{"formula": "SiO2/Si0.5Ge0.5(001) strained to Si", "case": "Si dangling bond (backed by two Si and one Ge, a centre of the Pb family) near the interface, 0.9 Å into the Si0.5Ge0.5 from interface 1, total charge 0, reaction: Si-F + H2O → Si-OH + HF", "xc": "HSE06 + transition-state theory with a kT/h prefactor", "remark": "one path at one site in one model; not checked against measurements", "log10 of the zero-point-corrected reverse rate per second (at 125 °C)": 1.5, "log10 of the zero-point-corrected reverse rate per second (at 400 °C)": 6.4}